Calculated properties

low-cristobalite SiO₂(101) (single-silanol coverage: 4.9 nm⁻²), band of the Si-O stretch of O bonded to Al and Si (mixed with the Al-O stretch of O bonded to Al and Si; one mode per cell) at the reacting site before the step Al-O-H* + HfCl4 → Al-O-HfCl3* + HCl (earlier: AlMe3 monomer binds at O-H and loses Me as CH4, then H2O replaces the grafted group's Me with OH, releasing CH4 (twice)), 1.6 nm² surface cell; rev-vdW-DF2 (remark: such values missed their lab check in r2SCAN+rVV10); harmonic frequency 1080 cm^-1